Calculated properties

[DFT-r2SCAN] 4H-SiC (P63mc), Ge-B pair (Ge_Si–B_C), 4H polytype, -1 charge state, at the C site with 4 Si neighbors at 1.89 Å and the Si site with 4 C neighbors at 1.89–1.90 Å: mean QTAIM charge q(Si) of 2 atoms 3.9 Å from the centre of the defect = 2.77 e